DFT results

Formula & System & Method & Remark & Smallest bonded Al–Ru distance [angstrom] & Longest Al–Ru bond length [angstrom] & d$_{min}$(Al–Al) [angstrom] & Longest Al–Al bond length [angstrom] & Aluminum–fluorine bond distance to the adsorbate [angstrom] \\
\hline
bare RuAl(110) & surface Al atom (bonded to 6 Ru and 2 Al, and to F of the adsorbate; level with the adsorbate-free surface's top heavy atom; one of 2 alike) beside reacted CF3 (split into CF (on Ru) and 2 × F (on Al and Ru)), coverage 1.00 per nm² & r2SCAN+rVV10 & other products may be lower & 2.50 & 2.81 & 2.87 & 2.94 & 1.77 \\